{"formula": "monoclinic Ga2In4Sr3", "sg": "C2/m", "xc": "DFT (r2SCAN)", "L*": 82, "redness (a*)": -1, "CIELAB b*": 2, "chroma C*": 2}
{"formula": "monoclinic La3Te8Y4", "sg": "C2/m", "xc": "r²SCAN+rVV10", "Drude plasma frequency [eV]": 3.52, "rms Fermi velocity ⟨v_F²⟩^(1/2) [×10⁵ m/s]": 5.78, "ρλ [×10⁻¹⁶ Ω m²]": 24.5, "smallest principal plasma frequency [eV]": 3.46, "largest principal value of ωp [eV]": 3.59, "best-axis ρλ [×10⁻¹⁶ Ω m²]": 23.6}
{"formula": "monoclinic Pd3Si2Sr2", "sg": "C2/m", "xc": "DFT (r2SCAN)", "remark": "metallic, and in good metals electrons carry most of the heat", "Pugh's ductility index (B/G)": 2.42, "longitudinal sound velocity [km/s]": 4.19, "vt [km/s]": 2.17, "average elastic wave velocity vm [km/s]": 2.42, "Debye characteristic temperature [K]": 261, "minimum lattice thermal conductivity [W/(m·K)]": 0.62}
{"formula": "triclinic BaBiCoO4", "sg": "P-1", "xc": "r²SCAN+U", "stiffness coefficient c44 [GPa]": 15.4, "stiffness coefficient c55 [GPa]": 19.0, "stiffness coefficient c66 [GPa]": 13.6, "stiffness coefficient c14 [GPa]": -1.3, "stiffness coefficient c15 [GPa]": 5.7, "stiffness coefficient c16 [GPa]": 2.6}
{"formula": "HgCd5O6", "sg": "C2/m", "xc": "DFT (r2SCAN)", "imaginary dielectric function ε2 (interband only) at 0.5 eV": 0.33, "imaginary dielectric function ε2 (interband only) at 0.75 eV": 0.07, "imaginary dielectric function ε2 (interband only) at 1 eV": 0.07, "imaginary dielectric function ε2 (interband only) at 1.25 eV": 0.09, "imaginary dielectric function ε2 (interband only) at 1.5 eV": 0.80, "imaginary dielectric function ε2 (interband only) at 2 eV": 2.5}
{"formula": "monoclinic F5Mn6O7", "sg": "Cm", "xc": "r²SCAN+U", "stiffness coefficient c11 [GPa]": 170, "stiffness coefficient c12 [GPa]": 56.6, "stiffness coefficient c13 [GPa]": 103, "stiffness coefficient c22 [GPa]": 449, "stiffness coefficient c23 [GPa]": 74.5, "stiffness coefficient c33 [GPa]": 207}
{"formula": "CoGa2I8", "sg": "C2/m", "xc": "r²SCAN+U+rVV10", "magnetization M [μB per atom]": 0.0}
{"formula": "monoclinic Pb2S8Zr3", "sg": "C2/m", "xc": "r²SCAN+rVV10", "shear modulus [GPa]": 18.7, "Young's modulus [GPa]": 50.6, "Poisson ratio": 0.35, "crystal density [g/cm3]": 4.79, "bulk modulus of elasticity [GPa]": 56.7, "universal elastic anisotropy index": 2.3}
{"formula": "Ti4GeSbN2", "sg": "P-6m2", "case": "121Sb Mössbauer spectrum", "xc": "DFT (r2SCAN)", "Sb IS vs. InSb [mm/s]": 0.19, "Sb quadrupole interaction eQV_zz [mm/s]": 9.36, "principal EFG component Vzz at the Sb site [×10²¹ V/m²]": -21.3, "EFG asymmetry (Sb)": 0.00}
{"formula": "orthorhombic AlSn3Y4", "sg": "Pmm2", "xc": "DFT (r2SCAN)", "product of resistivity and electron mean free path along the least favourable axis [×10⁻¹⁶ Ω m²]": 63.5}
{"formula": "Ca2Pt3InGa4", "sg": "P-4m2", "xc": "DFT (r2SCAN)", "bulk modulus K [GPa]": 99}
{"formula": "orthorhombic AlLa6Si2", "sg": "Immm", "xc": "DFT (r2SCAN)", "lanthanum 5d density of states at the Fermi energy per eV per lanthanum atom": 0.93, "lanthanum 4f density of states at the Fermi energy per eV per lanthanum atom": 0.078, "aluminum 3p density of states at the Fermi energy per eV per aluminum atom": 0.24, "silicon 3p density of states at the Fermi energy per eV per silicon atom": 0.15}
{"formula": "CaScBi2", "sg": "R-3m", "xc": "r²SCAN+rVV10", "imaginary dielectric function ε2 (interband only) at 3 eV": 8.2, "imaginary dielectric function ε2 (interband only) at 5 eV": 7.3}
{"formula": "monoclinic O2Se2SnSr2", "sg": "C2/m", "xc": "DFT (r2SCAN)", "effective electron mass in the b direction [m₀]": 0.64, "electron effective mass at 15° from the c axis [m₀]": 1.4, "me* at 15° from the (100) plane normal [m₀]": 2.7}
{"formula": "tetragonal CaGe2Pd4", "sg": "P42/mnm", "xc": "DFT (r2SCAN)", "remark": "metallic, and in good metals electrons carry most of the heat", "Pugh's ductility index (B/G)": 3.31, "longitudinal sound velocity [km/s]": 4.64, "vt [km/s]": 2.15, "average elastic wave velocity vm [km/s]": 2.42, "Debye characteristic temperature [K]": 280, "minimum lattice thermal conductivity [W/(m·K)]": 0.75}
{"formula": "tetragonal Mg2Pd2Sn", "sg": "P4/mbm", "xc": "DFT (r2SCAN)", "average QTAIM charge of Mg [e]": 1.59, "average QTAIM charge of Pd [e]": -1.51, "average QTAIM charge of Sn [e]": -0.16}